Simulation summary

Q: What does r²SCAN+rVV10//rev-vdW-DF2 give for the reaction Ru(Me-amd)(CO)* → Ru(CO)* + Me-amd* on Ru(10-11) (Me-amd: N,N'-dimethylacetamidinate) (remark: this method puts whole depositions too far uphill; close to its periodic image, so may depend on the cell's size)?
A: The reaction energy (each species adsorbed separately) is -0.22 eV.

Task: estimate the rev-vdW-DF2 on r²SCAN+rVV10 geometries result for individual Bi atom on a free-standing 1H-MoS2 membrane with a defect cut from its upper face by removing one Mo and three S atoms bonded to it (remark: the same calculation in r2SCAN+rVV10 missed its lab check).
Answer: binding energy (at its deepest site, against the free atom, positive if bound) 2.65 eV, energy relative to the free atom (at the transition state for passing through) -1.07 eV, energy relative to an adatom on the pristine sheet (at its deepest site) -2.25 eV and energy relative to an adatom on the pristine sheet (at the transition state for passing through) -0.67 eV

Task: estimate the PBEsol on HSE06 geometries result for the O vacancy in wurtzite ZnO in P63mc (+1 charge state, S = 1/2, near-C3v symmetry) (remark: this charge is never the stable one).
Answer: net spin on all the O atoms 0.43 electrons and net spin on all the Zn atoms 0.57 electrons

Q: What does PW6B95-D3(BJ)//ωB97X-D3(BJ) give for the gas-phase proton-transfer reaction ZrF4 + N2H4 → Zr(NH2NH)F3 + HF (remark: the same calculation in ωB97M-V missed its lab check on activation energies; the saddle lies below the separated products)?
A: The activation enthalpy at 298 K (from separated reactants, singlet path) is 34.5 kJ/mol.

Q: What does one-shot HSE06 on r²SCAN+rVV10 orbitals and geometries give for a free-standing (110) film of 8 cation layers cut from cubic (fluorite, Fm-3m) CeO2 (with 4 H2O taken up on each face per 42 Å² cell) (remark: this method missed its lab check; sensitive to the arrangement of H; the k-mesh can miss a band edge)?
A: The ionisation energy (from the bulk band edge, mean of both faces) is 7.21 eV.

Q: What does rev-vdW-DF2 give for CHNH/θ-CuAl2(001) (Al-terminated) (remark: this method missed its lab check)?
A: The formation energy (against CH4(g), NH3(g) and H2(g)) is 0.84 eV.

Task: estimate the ωB97M-V/C-PCM//B3LYP-D4 result for the aqueous reaction CH3COOH + Si(OH)2(OSiH3)2 → Si(OH)2(OSiH3)(OC(O)(CH3)) + SiH3(OH) (undissociated molecules at 1 mol/L in pure water, no explicit solvent) (remark: checked against only a few measurements).
Answer: Gibbs energy of reaction at 25 °C 29.0 kJ/mol

Q: What does RPBE//r²SCAN+rVV10 give for the reaction O-H* + O-HfI3* → (O)2HfI2* + HI (later ligand exchange; following O-H* + HfI4 → O-HfI3* + HI; the grafted Hf is bonded to one O and one OH of the surface) on amorphous SiO2 with 4.1 OH/nm² (slab model with a 1.45 nm² lateral cell) (remark: not checked against measurements; one patch of a glass that a learned potential made)?
A: The reaction energy (to the separated products) is 0.32 eV, the reaction energy (to the separated products, at the best site found) is 0.07 eV, the reaction energy (to the adsorbed products, before desorption) is 0.48 eV and the desorption energy of the gaseous product is -0.15 eV.

Task: estimate the r²SCAN+rVV10 result for magnesium-doped Hf0.5Zr0.5O2, monoclinic P21/c polymorph, 3.12% cation-site substitution, 1.56% of O sites vacant as compensation (in-plane lattice fixed to the polar phase's (001) plane at +1% biaxial strain, most stable orientation of this phase, one Zr16Hf15MgO63 special quasirandom structure).
Answer: mean Born effective charge of Mg 2.26 e, mean Born effective charge of Hf 5.14 e, mean Born effective charge of Zr 5.22 e and mean Born effective charge of O -2.58 e

Q: What does PBEsol give for Be-substituted wurtzite ZnO (33.3% cation-site substitution) (zero stress, single Zn32Be16O48 SQS, monodomain state) (remark: not checked against measurements)?
A: The piezoelectric constant e33 is 1.00 C/m², the piezoelectric constant e31 is -0.52 C/m², the piezoelectric constant e15 is -0.36 C/m² and the piezoelectric constant e31,f of a clamped film is -0.95 C/m².

Q: What does optB88-vdW//rev-vdW-DF2 give for SiH3Cl(ads) on TiSi2(021) (C49 structure, Si termination, a < c < b) (remark: the same calculation in rev-vdW-DF2 missed its lab check on binding energies)?
A: The harmonic free energy of adsorption at 10 Pa (200 °C) is 0.77 eV, the harmonic free energy of adsorption at 10 Pa (300 °C) is 1.01 eV and the harmonic free energy of adsorption at 10 Pa (400 °C) is 1.24 eV.

Q: What does r²SCAN + Landauer transport give for the L12 Al3Sc(111) / 4 atomic planes of rock-salt TiN(001) / L12 Al3Sc(111) junction (listed from the bottom up, matched at 3:10:3 surface cells, strained by up to 2.3%, close-packed rows parallel, the two leads aligned) (remark: this method missed its lab check on sharp joins of pure metals; an idealized interface)?
A: The specific resistance is 4.63 fΩ m², the mean electron reflection probability is 71.5 % and the Landauer conductance per area is 0.1545 ×10¹⁵ S/m².

Task: estimate the HSE06 result for an O vacancy with added N near the interface of monoclinic HfO2(001) on amorphous SiO2 (located in the monoclinic-phase HfO2, 0.2 Å off interface #1) (remark: one site in one model; a lower electronic state wasn't relaxed; includes a wider rearrangement of the stack; this method missed its lab check).
Answer: transition level above valence band of monoclinic HfO2 (+3/+2) 1.44 eV

Q: What does PBEsol give for tantalum-on-aluminum-site plus aluminum monovacancy pair in Al3Ta in I4/mmm (tetragonal D0_22-ordered, space group I4/mmm (No. 139)) (remark: not checked against measurements)?
A: The binding energy (positive if they attract) (Al vacancy and Ta on Al's site) is 0.27 eV.

Task: estimate the HSE06 result for an interstitial F atom next to an interstitial F atom in 4H-SiC (4H polytype, charge -1, spin 1/2, about Cs symmetry, nucleus: Si with 4 C at 1.85 to 1.89 Å, 4.41 Å from the atom with the most spin) (remark: this charge is never the stable one).
Answer: net spin on the atom (in its Voronoi cell) 0.005 electrons, net s spin on the atom (in its PAW sphere) 0.001 electrons and net p spin on the atom (in its PAW sphere) 0.003 electrons

Task: estimate the PBEsol result for the band of the Si-H stretch of SiH2 bonded to two Si (the lower in wavenumber of 2 such; one mode per cell) at the reacting site before the step Cl* + H* → HCl(g) (with both atoms from the first of two neighbouring top atoms that aren't dimerised (SiH-Cl and SiH-H); each site atom also has an outer H) on H/Si(001)-(2×1) (fully covered apart from the reacting sites) (computational cell 2.4 nm² in area).
Answer: mean length of the stretching bonds 1.508 Å

Task: estimate the r²SCAN+rVV10 result for polar orthorhombic Hf0.5Zr0.5O2 (space group 29) with cation-site In at 12.5% and compensating O vacancies on 3.12% of the O sublattice (unstressed, a single quasi-random Hf14Zr14In4O62 supercell, uniform P reversal in which polar and spacer layers trade places) (remark: not checked against measurements).
Answer: switching barrier 44.1 meV per formula unit, energy of the reversed state relative to the start, with the dopants left in place 31.1 meV per formula unit and spontaneous polarization (half the charge switched along c) 42.1 μC/cm²

Task: estimate the rev-vdW-DF2 result for the dissociation of cyclo[CH2CH2CH2CHCH]* into cyclo[CH2CH2CHCHCH]* and H* on the Si-terminated (112) surface of tetragonal MoSi2.
Answer: C-H distance in the transition state (breaking bond) 1.45 Å, magnitude of the transition state's imaginary frequency (rigid slab) 828 cm-1, net Bader charge on the adsorbate in the transition state -0.82 e and zero-point correction to the forward barrier -0.19 eV

Q: What does r²SCAN-D4//ωB97X-D3(BJ) give for the gas-phase dissociative ionization e⁻ + GaCl(NMe2)2 → Ga(NMe2)2⁺ + Cl + 2 e⁻ (remark: not checked against measurements)?
A: The thermochemical threshold energy at 0 K is 10.77 eV.

Q: What does HSE06 give for H on N's site in Al7BN8 in Cm (an ordered alloy, on the 2a site with 1 B + 3 Al neighbours at a mean 1.83 Å) (remark: a charge may not be stable; the carriers may be the host's own)?
A: The zero phonon line (hole capture at charge -1) is 4.60 eV, the relaxation energy (hole capture at charge -1) is 0.80 eV, the mean phonon energy (hole capture at charge -1) is 85 meV, the lower bound on the Huang Rhys factor (hole capture at charge -1) is 9.3, the classical barrier to nonradiative capture (hole capture at charge -1) is 4.53 eV and the emission peak if radiative (hole capture at charge -1) is 3.80 eV.

Task: estimate the HSE06 result for an O vacancy holding one H (charge 0; as H on metal; the missing O was bonded to 1 Ga and 2 Zn; nearest metals Ga at 1.6 Å, Zn at 2.1 Å, Zn at 2.9 Å, Zn at 3.1 Å and Zn at 3.5 Å) in amorphous Ga-Zn-O with Ga:Zn = 1:5 (remark: not checked against measurements; a learned potential made the glass).
Answer: energy relative to the mean of the two neighbouring charge states (positive if this form is never stable) 0.76 eV

Task: estimate the harmonic transition-state theory on rev-vdW-DF2 result for the reaction Mo(Cp)* → Mo* + (Cp)* on Mo(110) precovered with 10.7 O per nm² (1.12 nm² cell) (remark: this method missed its lab check on clean surfaces' barriers; the layer has a lower arrangement that the search missed; the saddle has no imaginary mode on a rigid slab; the layer rearranges into a higher form than its reference, and a lower one may exist; DFT didn't follow the whole path).
Answer: log10 of the forward rate constant in s⁻¹ (200 °C) -16.8, log10 of the forward rate constant in s⁻¹ (300 °C) -11.8 and log10 of the forward rate constant in s⁻¹ (400 °C) -8.3

Task: estimate the ωB97M-V//r²SCAN+rVV10 result for the reaction ZrH2* + F* + H2(g) → ZrH3* + HF(g) at a top Zr atom (originally bonded to 6 F) on ZrF4 (β polymorph), (100) surface (periodic surface cell, 1.54 nm² in area) (remark: not checked against measurements).
Answer: reaction energy of the ligand's uptake 2.29 eV

Task: estimate the r²SCAN on r²SCAN+rVV10 geometries result for an isolated slab with 5 metal-atom layers built from bulk P42/nmc Hf0.5Zr0.5O2 in the (101) orientation (indexed with a = 3.6 Å, b = 3.6 Å, c = 5.2 Å, alternating Hf/Zr layers, coverage of 1 NH3 per 45 Å² surface cell on each side) (remark: not checked against measurements; it may have no barrier to the lower form; only metastable).
Answer: surface energy (mean of both faces, relative to the crystal and free NH3 at 0 K) 0.83 J/m², energy relative to the bulk monoclinic (P21/c) phase and free NH3 at 0 K 347.2 meV per cation and energy change from the bare film (per NH3 taken up, negative if favorable) -1.260 eV

Task: estimate the HSE06 (partly with r²SCAN force constants) + T-matrix and Boltzmann transport result for a substitutional Sr impurity at the Mg site in periclase (MgO) (1 × 10²⁰ neutral defects per cubic centimeter) (remark: the same calculation in r2SCAN missed its lab check).
Answer: mean phonon-defect scattering rate from the force-constant change alone (2 THz) 0.25 ns⁻¹, mean phonon-defect scattering rate from the force-constant change alone (3 THz) 1.3 ns⁻¹, mean phonon-defect scattering rate from the force-constant change alone (4 THz) 4.7 ns⁻¹, mean phonon-defect scattering rate from the force-constant change alone (6 THz) 37 ns⁻¹, mean phonon-defect scattering rate from the force-constant change alone (8 THz) 110 ns⁻¹ and mean phonon-defect scattering rate from the force-constant change alone (12 THz) 180 ns⁻¹

Task: estimate the r2SCAN result for an O atom (bonded to 1 In, 1 Ga and 2 Zn at 1.94 to 2.17 Å) in amorphous In-Ga-Zn-O (In:Ga:Zn = 3:2:1) (undefected host, quenched structure no. 1) (remark: such values missed their lab check; a learned potential made the glass; the sign means little, as η is near 1).
Answer: quadrupole coupling C_Q of ¹⁷O 3.50 MHz and field-gradient asymmetry η 0.97

Q: What does r²SCAN+rVV10 give for the etch step (*N)2SiF2 + H2O(g) → (*N)SiF2(OH) + *NH (H2O breaking the Si-N back bond; once the site has reacted with 1 HF; the site also has a dative bond to *NH) on amorphous Si3N4 slab bearing 4.3 NH2 and 4.3 NH per square nanometer of surface (at the Si that starts bonded to F at 1.64, F at 1.68, N at 1.86, N at 1.96 and N at 1.97 Å, whose 1.96 Å bond breaks, 1.16 nm² cell) (remark: not checked against measurements; its edge-sharing tetrahedra may be unusually reactive; one patch of a glass that a learned potential made; one site of one small amorphous model; other bonds change too; the surface is metastable, as it has a lower form)?
A: The reaction energy (from the separated reactants to the product) is -1.48 eV.

Task: estimate the r²SCAN+rVV10 result for Ga-substituted wurtzite Al0.75Sc0.25N (16.7% cation-site substitution) ((0001) thin film, +1% epitaxial strain, one Al28Sc12Ga8N48 SQS supercell, lowest unconstrained path found for ferroelectric switching of 48 f.u.).
Answer: volume per cation site (at the transition state) 23.14 Å³, c/a ratio (at the transition state) 1.543 and theoretical band gap (at the transition state) 3.28 eV

Task: estimate the B3LYP-D4/C-PCM result for the first transition state in the aqueous cleavage of the Al-O bond of [Al(OH)3-OSi(OH)3]⁻ (a cluster model of a silicate of Al) by HF with H3O⁺ (3 further explicit waters, etchant at 1 mol/L, its parts already together, a path on which the metal first binds the new group; at this point: Al-F forms).
Answer: Al-O distance (bond to the leaving group) 1.727 Å, magnitude of the imaginary frequency 125 cm-1, Al-F distance (forming bond) 2.721 Å and angle between the forming bond and the bond to the leaving group 84 degrees

Task: estimate the a collision-limit estimate on ωB97M-V//PBE0-D3(BJ) result for the gas-phase reaction BH2(NHtBu) → BH2 + NHtBu (remark: not checked against measurements).
Answer: log10 of an upper bound on the high-pressure rate constant in s⁻¹ (200 °C) -44.3, log10 of an upper bound on the high-pressure rate constant in s⁻¹ (300 °C) -33.2 and log10 of an upper bound on the high-pressure rate constant in s⁻¹ (400 °C) -25.3

Q: What does rev-vdW-DF2 give for a single Ga-for-Al substitution in the surface plane of RuAl(110) with mixed Al/Ru termination (remark: this method missed its lab check on pure metals)?
A: The substitution energy (Ga taken from gaseous GaH3 minus 3/2 H2, Al returned to solid Al) is -1.22 eV and the segregation energy (from the like site 4.2 Å deep, negative if this site is favored) is -0.43 eV.

Q: What does r²SCAN-D4/SMD//B3LYP-D4 with no outer waters give for the aqueous conversion of [Hf(C2H3O2)(OH)(H2O)4]²⁺ (pentagonal bipyramidal, singlet, ligand bound by 2 carboxyl O) to [Hf(C2H3O2)(OH)(H2O)5]²⁺ (pentagonal bipyramidal, singlet, ligand bound by 1 carboxyl O) (balanced by liquid water; ligand, in any protonation state: acetate) (remark: not checked against measurements)?
A: The standard Gibbs energy change at 25 °C is 12.7 kJ/mol.